Calculated properties

α-quartz SiO2 (P3221), Se on O's site, in its lowest form at each charge; HSE (remark: not checked against measurements); change in formation energy at a hydrostatic volume change of -1.5% (charge 0) 94 meV; change in formation energy at a hydrostatic volume change of +1.5% (charge 0) -88 meV; change in formation energy at -2% biaxial strain in the (001) plane (charge 0) 247 meV; change in formation energy at +2% biaxial strain in the (001) plane (charge 0) -218 meV; change in formation energy at -1% strain under uniaxial stress along [100] in the most favourable orientation (charge 0) 39 meV; change in formation energy at +1% strain under uniaxial stress along [100] in the most favourable orientation (charge 0) -88 meV
gas-phase dissociative ionization e⁻ + SnCl3(NHMe) → SnCl2(NHMe) + Cl⁺ + 2 e⁻; ωB97M-V//ωB97X-D3(BJ) (remark: not checked against measurements); thermochemical threshold energy at 0 K 16.54 eV
ordered Hf₀.₅Zr₀.₅O₂ (Cmmm, #65), C_Zr; DD-RSH-CAM; transition level above valence band (+1/0) 1.79 eV; transition level below conduction band (+1/0) 4.66 eV; transition level above valence band (0/-2) 5.41 eV; transition level below conduction band (0/-2) 1.04 eV
surface dissociation step N₂(ad) → 2 N(ad) on nickel(111); harmonic transition-state theory on RPBE//rev-vdW-DF2; log10 of the forward rate constant in s⁻¹ (200 °C) -13.4; log10 of the forward rate constant in s⁻¹ (300 °C) -9.0; log10 of the forward rate constant in s⁻¹ (400 °C) -6.0; log10 of the backward rate constant in s⁻¹ (300 °C, per site at unit coverages) -2.9; log10 of the reaction probability per collision from the gas (300 °C) -23.8
amorphous Si3N4 with 4.3 NH2 and 4.3 NH per nm², etch step (*N)3SiF + HF(g) + H2O(g) → (*N)2SiF2 + *NH + H2O(g) (HF breaking the Si-N back bond, with H2O as the proton's relay), at a site where one Si atom starts bonded to F at 1.59, N at 1.73, N at 1.76, N at 1.78 Å, 1.16 nm² cell; HSE06-D3(BJ)//r²SCAN+rVV10 (remark: r2SCAN+rVV10 missed its lab check on barriers; its edge-sharing tetrahedra may be unusually reactive; one patch of a glass that a learned potential made; one site of one small amorphous model; the surface is metastable, as it has a lower form); activation barrier (from the adsorbed state) 1.34 eV; transition-state energy (relative to the separated reactants) -0.13 eV
SiO2 on the polar faces of GaN, N atom (bonded to 4 Ga at 1.90 to 2.05 Å; 5.2 Å from the defect's centre; 0.8 Å into the GaN from the interface at the N face (000-1) of GaN) at an N vacancy (charge +1; 5.9 Å into the GaN from the interface at the N face (000-1) of GaN) in a stack; PBEsol ΔSCF on HSE06 geometries (remark: atoms' shifts narrowly missed their lab check; one small model of the interface); core-level N 1s binding-energy shift (relative to the mean line inside the GaN without the defect) 0.21 eV; initial-state part of the N 1s shift (relative to the mean line inside the GaN without the defect) 0.06 eV; final-state (screening) part of the N 1s shift (relative to the mean line inside the GaN without the defect) 0.15 eV
splitting of surface-bound TiCl₂ into surface-bound TiCl and one chlorine adatom on the silicon/titanium-terminated (131) face of C54 TiSi₂ (a-axis shortest, c-axis longest); rev-vdW-DF2 (remark: this method puts whole depositions too far uphill); reaction energy (each species adsorbed separately) 0.85 eV
amorphous InGaZnO4 (cooled at 270 K/ps), O atom (bonded to 1 In, 1 Ga and 1 Zn; 2.74 Å from the defect) at an O vacancy holding one H (charge +1; as H on metal; the missing O was bonded to 2 In, 1 Ga and 1 Zn; nearest metals Ga at 1.8 Å, In at 2.2 Å, In at 2.3 Å, Zn at 2.4 Å and In at 3.6 Å); LAK on r²SCAN geometries (remark: such values missed their lab check; a learned potential made the glass; the sign means little, as η is near 1); quadrupole coupling C_Q of ¹⁷O -2.36 MHz
lanthanum-doped wurtzite Al₀.₇₅Sc₀.₂₅N (8.33% of cation sites), (0001)-oriented film at -2% biaxial strain, single Al₃₂Sc₁₂La₄N₄₈ special quasirandom structure, monodomain; GGA-PBEsol (remark: not checked against measurements); piezoelectric constant e33 2.02 C/m²; piezoelectric constant e31 -0.72 C/m²; piezoelectric constant e15 -0.60 C/m²; piezoelectric constant e31,f of a clamped film -1.72 C/m²
Nb(110) with 0.8 Cl per nm² on its terrace, etch step *NbCl2 + *Cl → NbCl3(g) (the Nb is an adatom, and takes Cl from the terrace), 1.23 nm² cell; transition-state theory on rev-vdW-DF2//r²SCAN+rVV10 (remark: not checked against measurements; a higher saddle may lie on the way; the products lie above the transition state; the saddle may be that of another motion); log10 of the rate constant of crossing the barrier in s⁻¹ (25 °C) 3.1; log10 of the rate constant of crossing the barrier in s⁻¹ (250 °C) 7.1; log10 of the rate constant of crossing the barrier in s⁻¹ (600 °C) 9.2
4H-silicon carbide, Mg_Si, 4H polytype, charge 0, spin 1, on the quasi-cubic site of Si, about Cs symmetry, nucleus: C with 3 Si at 1.85 to 1.86 Å and 1 Mg at 2.15 Å, with the most spin; DD-PBE0 on HSE06 geometries; isotropic ¹³C hyperfine coupling a 17.3 MHz; axial ¹³C hyperfine coupling b (A∥ = a + 2b) 21.7 MHz; net spin on the atom (in its Voronoi cell) 0.460 electrons
gaseous SbHCl, name: chlorohydridoantimony; ωB97M-V//ωB97X-D3(BJ); change in the cation's energy on relaxing from the neutral's geometry -0.08 eV; change in the anion's energy on relaxing from the neutral's geometry -0.12 eV
the gas-phase dissociative electron attachment e⁻ + HfMeCl2 → HfCl2 + CH3⁻; B2GP-PLYP-D3(BJ)//ωB97X-D3(BJ) (remark: not checked against measurements; spin-contaminated); thermochemical threshold energy at 0 K 3.16 eV
isolated slab with 8 metal-atom layers built from bulk ferroelectric Pca21 ZrO₂ in the (101) orientation, bulk P ∥ c, clean slab; r²SCAN+rVV10 (remark: not checked against measurements; it may have no barrier to the lower form; only metastable); mean bond length in cation layer 7 (counted from the polarization's positive face) 2.115 Å; mean bond length in cation layer 8 (counted from the polarization's positive face) 2.071 Å
C49 zirconium disilicide; r²SCAN + SOC (remark: not checked against measurements); squared Drude plasma energy (along a) 15.9 eV²; squared Drude plasma energy (along b) 6.97 eV²; squared Drude plasma energy (along c) 18.8 eV²
reaction Rh(EtCp)(cod)* + O* → Rh(cyclo[CH2CH2CHCHCH2CHCHCH])(EtCp)* + OH* on Rh(211), cod: 1,5-cyclooctadiene; optB88-vdW//rev-vdW-DF2 (remark: the same calculation in rev-vdW-DF2 missed its lab check); activation barrier from the separately adsorbed reactants 1.43 eV